First-principles data

At the PBEsol level, the (010) face of ordered HgS0.5Se0.5 (No. 8) (8.5 Å film) shows an ionization potential of 5.55 eV.